Relaxed structures from a DFT study of a free-standing (001) film of 6 cation layers cut from polar orthorhombic (Pca21) ZrO2; polar axis c, 1×2 cell, with 2 × (OH⁻ added on the positive face and H⁺ added on the negative face), doped with 1 N for O and 1 F for O per 53 Å² cell

They can include metastable forms, forms that only their symmetry keeps from distorting, and reference structures, such as a clean host or a free molecule. Many lattices were held, and may come from another functional. Learned potentials proposed many of the starting structures, and made any amorphous part.

A film (1 F, 4 H, 1 N, 48 O and 24 Zr atoms), relaxed in r2SCAN+rVV10:
78
Lattice="5.0622 0 0 0 10.5463 0 0 0 30.5" pbc="T T F"
H 1.542 1.992 7.006
O 2.155 1.349 7.394
H 3.467 4.851 7.423
O 2.709 4.228 7.46
O 4.676 6.071 8.097
O 0.593 8.71 8.173
O 0.277 3.283 8.313
O 4.403 0.644 8.69
Zr 3.549 2.511 8.707
Zr 1.178 4.99 8.762
Zr 1.174 10.542 8.787
Zr 4.074 7.799 8.91
O 2.375 6.587 9.77
O 2.779 9.267 9.78
O 2.186 1.373 10.017
O 2.688 3.922 10.015
O 0.394 4.703 10.702
O 4.731 7.3 10.703
O 4.543 2.151 10.834
O 0.459 9.917 10.751
Zr 3.729 0.285 11.143
Zr 3.642 5.434 11.238
Zr 1.514 8.153 11.18
Zr 1.311 2.843 11.327
O 2.362 6.698 12.438
O 2.835 9.323 12.416
O 2.33 1.401 12.506
O 2.73 4.075 12.539
O 4.699 0.687 13.133
O 4.683 5.945 13.117
O 0.497 8.564 13.129
O 0.429 3.341 13.245
Zr 3.798 7.767 13.732
Zr 1.379 10.391 13.725
Zr 3.72 2.473 13.76
Zr 1.355 5.156 13.815
O 2.36 1.254 15.013
O 2.405 6.537 15.015
O 2.815 9.167 15.038
O 2.775 3.903 15.068
O 4.71 1.982 15.625
O 4.775 7.212 15.573
O 0.437 9.894 15.606
O 0.433 4.65 15.74
Zr 3.75 0.183 16.264
Zr 1.382 2.815 16.286
Zr 3.73 5.494 16.333
Zr 1.406 8.083 16.261
O 2.391 1.429 17.509
O 2.783 4.063 17.604
O 2.382 6.725 17.577
O 2.786 9.352 17.714
O 4.783 0.778 18.044
O 0.358 8.564 17.986
O 0.416 3.347 18.22
O 4.704 6.047 18.29
Zr 3.736 2.453 18.764
Zr 1.368 5.156 18.817
Zr 1.3 10.344 18.803
Zr 3.777 7.87 19.008
O 2.351 1.253 19.98
O 2.767 3.818 20.128
O 2.378 6.429 20.083
O 4.914 9.586 20.129
O 2.415 9.227 20.517
O 4.783 1.784 20.786
O 0.308 4.495 20.848
O 4.637 7.127 20.907
Zr 1.49 2.648 21.316
Zr 3.619 5.348 21.265
Zr 3.666 0.201 21.481
Zr 0.875 8.417 21.629
O 2.362 1.331 22.538
F 2.075 7.119 22.679
O 4.839 9.631 22.702
N 2.564 4.2 22.828
H 1.976 4.836 23.365
H 3.008 3.573 23.494

A film (1 F, 4 H, 1 N, 48 O and 24 Zr atoms), relaxed in r2SCAN+rVV10:
78
Lattice="5.0622 0 0 0 10.5463 0 0 0 30.5" pbc="T T F"
H 1.513 1.926 6.992
O 2.123 1.284 7.383
O 2.677 4.163 7.449
H 3.435 4.787 7.412
O 4.645 6.008 8.092
O 0.566 8.643 8.169
O 0.249 3.219 8.316
O 4.373 0.579 8.671
Zr 3.518 2.446 8.698
Zr 1.149 4.928 8.755
Zr 1.142 10.479 8.777
Zr 4.043 7.737 8.905
O 2.344 6.525 9.761
O 2.748 9.204 9.774
O 2.158 1.307 10.006
O 2.66 3.86 10.001
O 0.366 4.645 10.701
O 4.699 7.237 10.698
O 0.425 9.855 10.742
O 4.511 2.081 10.826
Zr 3.694 0.218 11.138
Zr 3.61 5.372 11.231
Zr 1.48 8.091 11.172
Zr 1.281 2.778 11.311
O 2.326 6.637 12.424
O 2.796 9.259 12.405
O 2.294 1.333 12.501
O 2.702 4.005 12.517
O 4.659 0.615 13.14
O 4.637 5.89 13.133
O 0.456 8.505 13.134
O 0.397 3.273 13.216
Zr 3.696 2.405 13.748
Zr 3.752 7.717 13.736
Zr 1.35 10.327 13.727
Zr 1.322 5.093 13.787
O 2.323 1.198 15.013
O 2.744 3.846 15.027
O 2.338 6.496 15.004
O 2.758 9.118 15.005
O 4.68 1.925 15.634
O 4.696 7.202 15.634
O 0.398 9.83 15.643
O 0.393 4.586 15.67
Zr 3.718 0.137 16.269
Zr 1.369 2.766 16.264
Zr 3.688 5.406 16.286
Zr 1.369 8.043 16.279
O 2.367 1.38 17.528
O 2.735 4.001 17.561
O 2.32 6.639 17.558
O 2.755 9.279 17.584
O 4.725 0.659 18.148
O 0.385 3.278 18.137
O 4.661 5.928 18.171
O 0.401 8.537 18.202
Zr 3.734 2.437 18.796
Zr 1.281 5.033 18.839
Zr 3.71 7.717 18.819
Zr 1.37 10.37 18.833
O 2.411 1.236 20.015
O 2.723 3.835 20.045
O 2.266 6.485 20.084
O 2.808 9.117 20.196
O 0.289 4.534 20.742
O 4.676 7.15 20.709
O 0.463 9.829 20.658
O 4.801 1.892 20.816
Zr 1.287 8.014 21.182
Zr 3.553 5.312 21.335
Zr 3.724 0.236 21.396
Zr 1.602 2.707 21.455
O 2.435 1.264 22.536
O 2.576 4.152 22.555
N 2.45 7.051 22.761
F 4.118 9.408 22.825
H 3.081 7.734 23.189
H 2.053 6.487 23.508

A film (1 F, 4 H, 1 N, 48 O and 24 Zr atoms), relaxed in r2SCAN+rVV10:
78
Lattice="5.0622 0 0 0 10.5463 0 0 0 30.6" pbc="T T F"
H 1.505 1.967 6.982
O 2.115 1.323 7.373
H 3.43 4.822 7.413
O 2.672 4.197 7.456
O 4.658 6.023 8.068
O 0.494 8.709 8.067
O 0.235 3.237 8.291
O 4.341 0.619 8.714
Zr 3.503 2.494 8.685
Zr 1.118 10.495 8.741
Zr 1.141 4.944 8.771
Zr 4.043 7.744 8.88
O 2.716 9.22 9.706
O 2.35 6.54 9.758
O 2.137 1.337 9.995
O 2.673 3.873 10.021
O 0.364 4.628 10.688
O 4.727 7.245 10.659
O 0.409 9.863 10.686
O 4.544 2.074 10.88
Zr 3.674 0.231 11.022
Zr 3.626 5.404 11.245
Zr 1.491 8.115 11.187
Zr 1.304 2.791 11.35
O 2.885 9.287 12.335
O 2.362 6.675 12.44
O 2.395 1.336 12.524
O 2.705 4.05 12.552
F 4.737 0.627 13.149
O 4.703 5.879 13.071
O 0.506 8.583 13.07
O 0.429 3.258 13.253
Zr 3.689 2.512 13.814
Zr 1.341 5.14 13.846
Zr 3.823 7.749 13.75
Zr 1.584 10.257 13.821
O 2.458 6.465 15.024
N 2.867 9.137 15.024
O 2.39 1.251 15.053
O 2.78 3.86 15.075
O 4.875 7.126 15.516
O 4.742 1.925 15.598
O 0.458 9.86 15.592
O 0.438 4.572 15.722
Zr 3.783 0.116 16.294
Zr 1.39 2.762 16.323
Zr 3.769 5.469 16.347
Zr 1.464 8.068 16.269
O 2.418 1.398 17.582
O 2.795 4.032 17.593
O 2.424 6.697 17.596
O 2.819 9.327 17.756
O 0.376 8.57 17.982
O 4.827 0.759 18.097
O 0.414 3.33 18.211
O 4.739 6.026 18.244
Zr 3.768 2.424 18.821
Zr 1.394 5.138 18.811
Zr 1.371 10.343 18.836
Zr 3.825 7.816 19.007
O 2.391 1.222 20.119
O 2.725 3.83 20.068
O 2.327 6.424 20.125
O 5.007 9.522 20.152
O 2.499 9.158 20.499
O 4.822 1.718 20.859
O 0.251 4.407 20.857
O 4.67 7.058 20.871
Zr 3.826 0.066 21.428
Zr 1.524 2.79 21.369
Zr 3.506 5.3 21.381
Zr 0.993 8.24 21.59
O 2.566 4.02 22.602
O 2.342 1.125 22.668
O 2.303 6.937 22.696
O 4.959 9.478 22.691
H 2.415 1.268 23.616
H 2.201 6.687 23.618

A film (1 F, 4 H, 1 N, 48 O and 24 Zr atoms), relaxed in r2SCAN+rVV10:
78
Lattice="5.0622 0 0 0 10.5463 0 0 0 30.6" pbc="T T F"
H 1.595 2 7.002
O 2.228 1.345 7.337
O 2.823 4.187 7.399
H 3.58 4.811 7.352
O 4.803 6.051 7.968
O 0.375 3.246 8.205
O 0.79 8.642 8.2
O 4.505 0.587 8.48
Zr 3.659 2.456 8.637
Zr 1.274 4.941 8.671
Zr 1.264 10.541 8.724
Zr 4.195 7.76 8.801
O 2.497 6.551 9.654
O 2.926 9.241 9.726
O 2.302 1.313 9.972
O 2.772 3.874 9.952
O 0.456 4.657 10.594
O 4.844 7.26 10.594
O 4.664 2.058 10.683
O 0.538 9.878 10.693
Zr 1.636 8.114 10.978
Zr 3.81 0.236 11.137
Zr 3.722 5.405 11.182
Zr 1.389 2.822 11.255
O 2.357 6.677 12.298
O 2.801 9.277 12.382
O 2.414 1.403 12.474
O 2.783 4.065 12.485
O 4.723 5.975 13.007
O 4.757 0.629 13.068
O 0.44 3.293 13.115
F 0.494 8.541 13.069
Zr 3.768 2.482 13.747
Zr 1.462 10.443 13.718
Zr 1.375 5.144 13.764
Zr 3.649 7.644 13.768
O 2.391 1.227 15
O 2.755 3.84 15.016
N 2.386 6.521 14.956
O 2.817 9.184 14.994
O 4.788 7.2 15.511
O 0.436 9.861 15.498
O 4.749 1.93 15.567
O 0.374 4.577 15.619
Zr 1.425 8.053 16.221
Zr 3.798 0.149 16.252
Zr 1.384 2.823 16.27
Zr 3.706 5.495 16.272
O 2.407 1.426 17.518
O 2.748 4.064 17.549
O 2.38 6.728 17.59
O 2.796 9.348 17.66
O 0.346 8.591 17.929
O 4.804 0.774 18.033
O 0.38 3.357 18.156
O 4.705 6.05 18.206
Zr 3.739 2.456 18.769
Zr 1.349 5.165 18.784
Zr 1.36 10.36 18.769
Zr 3.796 7.826 18.948
O 2.703 3.851 20.023
O 2.366 1.24 20.057
O 2.286 6.445 20.11
O 5.002 9.552 20.093
O 2.488 9.175 20.417
O 4.797 1.742 20.802
O 0.226 4.428 20.809
O 4.643 7.081 20.816
Zr 1.502 2.806 21.317
Zr 3.48 5.322 21.344
Zr 3.812 0.08 21.364
Zr 0.98 8.254 21.52
O 2.32 1.137 22.605
O 2.538 4.036 22.555
O 4.941 9.49 22.627
O 2.29 6.978 22.657
H 2.39 1.273 23.554
H 2.226 6.794 23.598

A film (1 F, 4 H, 1 N, 48 O and 24 Zr atoms), relaxed in r2SCAN+rVV10:
78
Lattice="5.0622 0 0 0 10.5463 0 0 0 30.6" pbc="T T F"
H 1.475 2.009 6.995
O 2.106 1.359 7.344
H 3.43 4.843 7.349
O 2.674 4.22 7.384
O 4.626 6.085 8.09
O 0.617 8.687 8.087
O 0.228 3.295 8.182
O 4.388 0.614 8.544
Zr 3.532 2.476 8.622
Zr 1.136 4.976 8.674
Zr 1.158 10.522 8.727
Zr 4.102 7.844 8.9
O 2.355 6.58 9.728
O 2.762 9.251 9.773
O 2.64 3.899 9.922
O 2.181 1.341 9.977
O 0.354 4.686 10.62
O 0.398 9.85 10.641
O 4.562 2.121 10.693
O 4.74 7.259 10.682
Zr 3.718 0.291 11.114
Zr 3.587 5.411 11.077
Zr 1.512 8.136 11.173
Zr 1.295 2.833 11.284
O 2.783 4.07 12.432
O 2.457 6.687 12.415
O 2.807 9.35 12.406
O 2.347 1.429 12.49
O 4.746 0.681 13.025
O 0.417 3.398 13.142
F 4.735 5.941 13.071
O 0.492 8.537 13.079
Zr 1.386 10.421 13.717
Zr 3.745 2.495 13.763
Zr 3.777 7.852 13.754
Zr 1.546 5.052 13.869
O 2.415 1.213 15.021
N 2.818 3.908 15.029
O 2.433 6.579 14.991
O 2.826 9.172 15.025
O 4.807 7.192 15.489
O 0.429 9.862 15.539
O 4.805 1.933 15.563
O 0.448 4.638 15.706
Zr 3.804 0.2 16.278
Zr 1.449 2.836 16.283
Zr 3.739 5.46 16.301
Zr 1.404 8.081 16.252
O 2.442 1.444 17.554
O 2.793 4.074 17.614
O 2.387 6.729 17.57
O 2.801 9.362 17.682
O 0.356 8.598 17.942
O 4.828 0.792 18.059
O 0.41 3.369 18.207
O 4.714 6.059 18.24
Zr 3.774 2.476 18.816
Zr 1.366 5.172 18.799
Zr 1.381 10.386 18.799
Zr 3.797 7.832 18.968
O 2.379 1.252 20.091
O 2.71 3.866 20.066
O 2.301 6.465 20.114
O 5.012 9.562 20.108
O 2.5 9.187 20.439
O 4.812 1.753 20.829
O 4.649 7.096 20.837
O 0.232 4.44 20.86
Zr 3.824 0.091 21.386
Zr 1.514 2.824 21.358
Zr 3.487 5.337 21.372
Zr 0.989 8.266 21.537
O 2.34 1.149 22.636
O 2.55 4.055 22.593
O 4.955 9.501 22.647
O 2.296 6.983 22.672
H 2.409 1.275 23.587
H 2.207 6.769 23.605

A film (1 F, 4 H, 1 N, 48 O and 24 Zr atoms), relaxed in r2SCAN+rVV10:
78
Lattice="5.0622 0 0 0 10.5463 0 0 0 30.6" pbc="T T F"
H 1.608 1.961 6.988
O 2.213 1.322 7.394
H 3.507 4.831 7.425
O 2.75 4.207 7.465
O 4.72 6.043 8.08
O 0.614 8.698 8.17
O 0.324 3.256 8.325
O 4.449 0.63 8.73
Zr 3.59 2.499 8.717
Zr 1.216 4.968 8.767
Zr 1.224 10.522 8.787
Zr 4.102 7.768 8.893
O 2.408 6.564 9.77
O 2.815 9.242 9.752
O 2.226 1.36 10.018
O 2.73 3.907 10.02
O 0.433 4.685 10.71
O 4.765 7.279 10.685
O 0.52 9.906 10.759
O 4.581 2.143 10.851
Zr 3.793 0.269 11.129
Zr 1.543 8.119 11.165
Zr 1.354 2.827 11.329
Zr 3.684 5.421 11.261
O 2.379 6.685 12.446
O 2.871 9.299 12.364
O 2.382 1.372 12.502
O 2.756 4.051 12.541
O 4.705 5.918 13.119
O 0.498 8.568 13.124
O 4.731 0.66 13.167
O 0.46 3.311 13.259
Zr 1.488 10.343 13.654
Zr 3.762 2.436 13.774
Zr 1.377 5.141 13.797
Zr 3.791 7.791 13.773
O 2.268 1.273 15.03
O 2.434 6.477 15.032
O 2.79 3.874 15.067
N 2.757 9.184 15.063
O 4.816 7.195 15.573
F 0.371 9.903 15.629
O 4.665 1.918 15.667
O 0.439 4.615 15.728
Zr 3.575 0.177 16.3
Zr 1.355 2.806 16.272
Zr 3.747 5.446 16.321
Zr 1.473 8.001 16.295
O 2.317 1.385 17.563
O 2.758 4.019 17.588
O 2.398 6.678 17.598
O 2.741 9.325 17.783
O 0.316 8.581 17.946
O 4.731 0.726 18.097
O 0.369 3.319 18.212
O 4.707 6.023 18.258
Zr 3.724 2.411 18.802
Zr 1.35 5.113 18.81
Zr 1.281 10.332 18.86
Zr 3.795 7.805 19.008
O 2.348 1.213 20.108
O 2.685 3.813 20.065
O 2.28 6.409 20.122
O 4.932 9.476 20.148
O 2.427 9.154 20.526
O 4.788 1.683 20.838
O 0.205 4.385 20.859
O 4.617 7.039 20.885
Zr 3.767 0.053 21.425
Zr 1.478 2.775 21.361
Zr 3.458 5.283 21.377
Zr 0.942 8.219 21.609
O 2.518 4.004 22.599
O 2.295 1.113 22.663
O 2.245 6.909 22.708
O 4.911 9.476 22.69
H 2.36 1.249 23.612
H 2.107 6.601 23.608

A film (1 F, 4 H, 1 N, 48 O and 24 Zr atoms), relaxed in r2SCAN+rVV10:
78
Lattice="5.0622 0 0 0 10.5463 0 0 0 31.1" pbc="T T F"
H 2.208 3.681 6.988
H 3.402 4.689 7.546
N 2.645 4.063 7.821
F 2.169 1.153 7.949
O 4.687 6.034 8.639
O 0.55 8.685 8.657
O 0.279 3.221 8.961
Zr 3.545 2.464 9.235
O 4.384 0.599 9.268
Zr 1.171 4.959 9.295
Zr 1.148 10.478 9.33
Zr 4.057 7.751 9.438
O 2.363 6.554 10.291
O 2.753 9.222 10.301
O 2.165 1.351 10.522
O 2.717 3.908 10.498
O 4.72 7.266 11.231
O 0.42 4.682 11.269
O 0.448 9.868 11.276
O 4.517 2.116 11.418
Zr 3.715 0.245 11.666
Zr 1.509 8.103 11.718
Zr 1.303 2.81 11.834
Zr 3.648 5.392 11.763
O 2.828 9.277 12.934
O 2.307 1.35 13.023
O 2.729 4.022 13.04
O 2.36 6.648 12.958
O 4.672 5.898 13.648
O 4.678 0.621 13.671
O 0.497 8.515 13.657
O 0.432 3.287 13.769
Zr 3.721 2.42 14.268
Zr 1.353 5.105 14.323
Zr 3.792 7.725 14.259
Zr 1.376 10.348 14.251
O 2.354 1.211 15.548
O 2.391 6.493 15.53
O 2.772 3.855 15.565
O 2.806 9.128 15.554
O 4.704 1.938 16.149
O 4.759 7.176 16.093
O 0.431 9.855 16.13
O 0.431 4.604 16.245
Zr 3.754 0.142 16.792
Zr 1.381 2.774 16.801
Zr 3.721 5.439 16.831
Zr 1.394 8.044 16.78
O 2.378 1.389 18.072
O 2.759 4.017 18.094
O 2.367 6.679 18.093
O 2.785 9.31 18.213
O 0.359 8.529 18.505
O 4.771 0.728 18.595
O 0.384 3.306 18.715
O 4.678 5.997 18.753
Zr 3.733 2.417 19.318
Zr 1.34 5.12 19.307
Zr 1.339 10.328 19.317
Zr 3.77 7.787 19.496
O 2.344 1.204 20.608
O 2.682 3.816 20.564
O 2.28 6.408 20.62
O 4.975 9.522 20.643
O 2.463 9.14 20.968
O 4.772 1.713 21.353
O 0.208 4.396 21.354
O 4.623 7.049 21.359
Zr 3.784 0.053 21.912
Zr 1.48 2.776 21.861
Zr 3.461 5.286 21.877
Zr 0.949 8.231 22.07
O 2.521 4.006 23.095
O 2.293 1.106 23.155
O 2.262 6.933 23.182
O 4.912 9.461 23.179
H 2.362 1.241 24.104
H 2.174 6.709 24.112

A film (1 F, 4 H, 1 N, 48 O and 24 Zr atoms), relaxed in r2SCAN+rVV10:
78
Lattice="5.0622 0 0 0 10.5463 0 0 0 31" pbc="T T F"
H 2.822 0.758 6.99
H 1.617 1.858 7.163
N 2.242 1.237 7.675
F 2.635 4.117 7.901
O 4.709 6.043 8.575
O 0.539 8.696 8.554
O 0.285 3.208 8.765
Zr 3.558 2.476 9.137
O 4.392 0.603 9.187
Zr 1.165 4.943 9.19
Zr 1.163 10.486 9.217
Zr 4.06 7.749 9.345
O 2.361 6.551 10.194
O 2.748 9.227 10.196
O 2.161 1.352 10.418
O 2.695 3.899 10.412
O 0.397 4.671 11.116
O 4.712 7.274 11.149
O 0.449 9.868 11.198
O 4.52 2.125 11.295
Zr 3.722 0.248 11.557
Zr 1.506 8.109 11.619
Zr 1.306 2.806 11.741
Zr 3.637 5.398 11.655
O 2.834 9.28 12.832
O 2.317 1.355 12.922
O 2.722 4.031 12.942
O 2.355 6.65 12.86
O 4.676 5.898 13.535
O 4.687 0.635 13.565
O 0.504 8.516 13.57
O 0.427 3.298 13.66
Zr 1.379 10.351 14.147
Zr 3.721 2.426 14.172
Zr 1.352 5.113 14.229
Zr 3.794 7.725 14.153
O 2.356 1.214 15.447
O 2.396 6.497 15.431
O 2.771 3.859 15.468
O 2.813 9.131 15.453
O 4.706 1.943 16.049
O 4.765 7.175 15.988
O 0.436 9.861 16.031
O 0.431 4.606 16.146
Zr 3.758 0.145 16.69
Zr 1.384 2.776 16.704
Zr 3.723 5.444 16.734
Zr 1.396 8.049 16.676
O 2.382 1.392 17.972
O 2.762 4.021 17.996
O 2.369 6.683 17.994
O 2.788 9.314 18.111
O 0.361 8.532 18.402
O 4.775 0.733 18.494
O 0.387 3.309 18.618
O 4.68 6 18.654
Zr 3.736 2.42 19.219
Zr 1.343 5.124 19.209
Zr 1.342 10.332 19.216
Zr 3.773 7.792 19.395
O 2.347 1.207 20.507
O 2.686 3.819 20.465
O 2.283 6.412 20.522
O 4.978 9.525 20.542
O 2.466 9.142 20.866
O 4.775 1.716 21.252
O 0.211 4.4 21.256
O 4.626 7.052 21.259
Zr 3.788 0.055 21.811
Zr 1.484 2.779 21.762
Zr 3.464 5.29 21.778
Zr 0.953 8.234 21.969
O 2.524 4.009 22.996
O 2.295 1.107 23.053
O 2.265 6.936 23.083
O 4.916 9.464 23.077
H 2.354 1.231 24.004
H 2.168 6.704 24.01
